Simulation summary

ilmenite lithium niobate, neutral Nb antisite on the Li site, 40-atom supercell, elemental reference states by GGA-PBEsol => defect formation energy 2.54 eV
ZnSiN2 (zinc silicon nitride) (R-3m), (11-20)-oriented surface, thickness t = 7.1 Å by RPBE => calculated band gap 0.39 eV